First-principles data

bare Ir(111), surface Ir atom (bonded to 9 Ir, and to Br of the adsorbate; 0.1 Å above the adsorbate-free surface's top heavy atom) beside intact adsorbed HBr, coverage 0.98 per nm² | r2SCAN ΔSCF on r2SCAN+rVV10 geometries (remark: at best metastable, as a reacted form is lower) | Ir 4f7/2 BE (vs. EF, one-point calibration to experiment): 60.53 eV | Ir 4f7/2 core-level shift with respect to the substrate line: -0.28 eV | initial-state component of the Ir 4f7/2 binding energy shift with respect to the substrate line: -0.31 eV | final-state contribution to the Ir 4f7/2 core-level shift relative to the substrate peak: 0.03 eV